Simulation summary

We ran ωB97X-D3(BJ) on the post-reaction complex for the gas-phase ligand metathesis SiCl3CH3 + Al(CH3)3 → SiCl2(CH3)2 + Al(CH3)2Cl (S = 0) and found that its separation of the aluminum and chlorine atoms between which the reaction forms a bond is 2.15 Å and its Al–Cl Mayer BO (bond made in the reaction) is 1.00.